Computed values

Within transition-state theory on r²SCAN+rVV10, the reaction OH* + EtOH → OEt* + H2O (EtOH = ethanol) on non-crystalline HfO2 with 6.7 surface OH groups per square nanometer (1.19 nm² cell, gas at 10 Pa) (remark: this method missed its lab check on sticking probabilities; one patch of a glass that a learned potential made) is found to have a log10 of the net turnover frequency in s⁻¹ at 150 °C, neglecting competing reactions of 4.2, a log10 of the net turnover frequency in s⁻¹ at 250 °C, neglecting competing reactions of 4.3, a log10 of the net turnover frequency in s⁻¹ at 350 °C, neglecting competing reactions of 4.1 and a log10 of the net turnover frequency in s⁻¹ at 450 °C, neglecting competing reactions of 3.9.
Within transition-state theory on optB88-vdW//r²SCAN+rVV10, the reaction [C2H3O2]* + AlMe2(OiPr) → Me* + [C2H3O2]AlMe(OiPr)* (AlMe2(OiPr) = isopropoxodimethylaluminium) at a full inhibitor layer of acetic acid (bound by AcOH → C2H3O2* + ½ H2; 7.4 per nm²), less one molecule per cell, on bare W(110) surface (1.48 nm² cell, gas at 10 Pa) (remark: not checked against measurements; the product can fall back, so it assumes a further step that takes 1 s; with estimated vibrations) is found to have a log10 of the net turnover frequency in s⁻¹ at 150 °C, neglecting competing reactions of -28.0, a log10 of the net turnover frequency in s⁻¹ at 250 °C, neglecting competing reactions of -25.7 and a log10 of the net turnover frequency in s⁻¹ at 350 °C, neglecting competing reactions of -24.1.
The reaction [C5H7O2]* + MoCp2H2 → H* + [C5H7O2]MoH(C5H5)2* (MoCp2H2 = bis(cyclopentadienyl)dihydridomolybdenum) at a full inhibitor layer of acetylacetone (enol) (bound by Hacac → C5H7O2* + ½ H2; 3.3 per nm²) on bare Mo(110) (1.54 nm² cell, gas at 10 Pa) was studied in transition-state theory on optB88-vdW//r²SCAN+rVV10 (remark: not checked against measurements; from a constrained structure, not a true saddle; its electronic state is in doubt; the final products' energy is unknown; with estimated vibrations), where its log10 of the net turnover frequency in s⁻¹ at 150 °C, neglecting competing reactions equals -68.6, its log10 of the net turnover frequency in s⁻¹ at 250 °C, neglecting competing reactions equals -55.7 and its log10 of the net turnover frequency in s⁻¹ at 350 °C, neglecting competing reactions equals -47.0.
Within transition-state theory on rev-vdW-DF2//r²SCAN+rVV10, the reaction O-H* + Mo(MeCp)(CO)2(NO) → O-Mo(CO)2(NO)* + MeCpH (Mo(MeCp)(CO)2(NO) = dicarbonyl(methylcyclopentadienyl)(nitrosyl)molybdenum) at a full inhibitor layer of (dimethylamino)trimethylsilane (bound by SiMe3(NMe2) + H* → SiC3H9* + C2H7N; 2.7 per nm²), less one molecule per cell, on non-crystalline Al2O3 with 7.2 surface OH groups per square nanometer (1.11 nm² cell, gas at 10 Pa) (remark: not checked against measurements; an unconfirmed saddle; one patch of a glass that a learned potential made; the slab has a lower form; with estimated vibrations) is found to have a log10 of the net turnover frequency in s⁻¹ at 150 °C, neglecting competing reactions of -13.4, a log10 of the net turnover frequency in s⁻¹ at 250 °C, neglecting competing reactions of -11.3 and a log10 of the net turnover frequency in s⁻¹ at 350 °C, neglecting competing reactions of -9.8.